Compound & Symmetry & Case & Theory & Remark & Result \\
\hline
α-AgGaO2 & - & hole transport & r2SCAN with spin–orbit coupling & The undoped crystal's own electrons and holes change the coefficient by 10 μV/K or more up to 10¹⁸ per cm³ at 900 K, and the second set's often at heavier doping and lower temperature too. Those values hang on the gap, and on giving electrons and holes the same relaxation time. r2SCAN usually makes a gap too narrow. HSE06 gives these bands a gap of 2.01 eV & maximum S²σ/τ at 300 K 43 ×10¹⁰ W/(m K² s); maximum S²σ/τ at 600 K 87 ×10¹⁰ W/(m K² s); maximum S²σ/τ at 900 K 110 ×10¹⁰ W/(m K² s) \\
CuAlP2Se6 & R3 & - & r2SCAN & - & no 3.066; refractive index nc (E ∥ c) 2.237 \\
Ca3Al2As4 & C2/c & electrons & HSE06 with spin–orbit coupling & - & Seebeck coefficient at 900 K and a carrier concentration of 1e+18 cm⁻³ -694 μV/K; Seebeck coefficient at 900 K and a carrier concentration of 1e+19 cm⁻³ -497 μV/K; Seebeck coefficient at 900 K and a carrier concentration of 1e+20 cm⁻³ -304 μV/K; Seebeck coefficient at 900 K and a carrier concentration of 1e+21 cm⁻³ -138 μV/K \\
BiGeTe3 & P-31m & at 300 kelvin & r2SCAN+rVV10 & - & lattice thermal conductivity along the a axis 2.5 W/m·K; κL along b 2.5 W/m·K; c-axis phonon thermal conductivity kph 0.87 W/m·K \\